{"compound": "the reaction (CH3)3CNH2* → CH3C(CH2)(CH3)NH2* + H* on Ir(111) precovered with 2.9 PF3 per nm²", "system": "1.03 nm² cell", "method": "rev-vdW-DF2", "remark": "this method missed its lab check on clean surfaces' barriers; any barrier to entering the layer is left out", "apparent activation energy relative to the gas-phase reactant [eV]": -0.85}
{"compound": "Ru(tmm)(CO)₃* → Ru(CO)₃* + tmm* on Ru(101̄5) precovered with 11.8 H per nm²", "system": "1.69 nm² cell, tmm: trimethylenemethane", "method": "optB88-vdW//rev-vdW-DF2", "remark": "the same calculation in rev-vdW-DF2 missed its lab check on clean surfaces' barriers", "apparent activation energy relative to the gas-phase reactant [eV]": -2.29}
{"compound": "dissociation of adsorbed MoO₂I₂ into adsorbed MoOI₂ and O on O-precovered Mo(110) (10.7 O atoms per nm²)", "system": "surface cell area 1.12 nm²", "method": "r2SCAN+rVV10//rev-vdW-DF2", "remark": "the same calculation in rev-vdW-DF2 missed its lab check on clean surfaces' barriers; the layer has a lower arrangement that the search missed; the barrier may be far too high, as the path may not begin at the reactant's lowest pose; the layer rearranges into a higher form than its reference, and a lower one may exist", "apparent activation energy relative to the gas-phase reactant [eV]": -3.24, "ETS(covered) − ETS(clean), both relative to the gas phase [eV]": 3.32}